Task: estimate the PET-MAD-S 1.6 (machine-learned potential) result for omega-phase Ti (-0.75% strain applied along the [0001] axis) (remark: without LO-TO splitting).
Answer: highest phonon wavenumber at q = 0 (without LO–TO splitting) 222 cm-1

Q: What does r2SCAN meta-GGA give for ZnHg₂MgS₄ (P3m1, trigonal) (remark: without LO-TO splitting)?
A: The highest phonon wavenumber at q = 0 (without LO–TO splitting) is 367 cm-1.

Q: What does r2SCAN meta-GGA give for Ba2Mn2FeCoP4 (C222) (at 3 GPa) (remark: without LO-TO splitting)?
A: The highest phonon wavenumber at q = 0 (without LO–TO splitting) is 444 cm-1.

Task: estimate the MACE-MPA-0 (machine-learned potential) result for Al₂ZnS₄ (P4̄2m, tetragonal) (remark: without LO-TO splitting).
Answer: highest phonon wavenumber at q = 0 (without LO–TO splitting) 447 cm-1